Simulation summary

crystal & space group & system & functional & remark & result \\
\hline
Zn4SeS3 & R3m & start: r²SCAN & G0W0@r²SCAN & - & least direct gap by G0W0 from r2SCAN 3.10 eV; excess of the least direct gap over the band gap by G0W0 from r2SCAN 0.00 eV \\
Ag$_2$Al$_2$Te$_3$Se & C2 & - & derived from a search for surface states (r²SCAN+rVV10) & may differ on a face or cut of like energy & share of the crystal's semilocal gap that the face keeps 100 % \\
silver magnesium gallium selenide AgMgGaSe$_3$ & I$\bar{4}$2d & - & r²SCAN+rVV10 & - & volume 24.9 Å³/atom \\
lutetium iridium silicide LuIr$_2$Si & I4$_1$/amd & - & r2SCAN & - & spin polarisation of the current, negative for the minority spin 0.00 %; lowest plasma frequency of any direction 2.01 eV; highest plasma frequency of any direction 3.00 eV; resistivity times mean free path 25.7 10⁻¹⁶ Ω m²; resistivity times mean free path, along the best axis 21.4 10⁻¹⁶ Ω m²; resistivity times mean free path, along the worst axis 43.2 10⁻¹⁶ Ω m² \\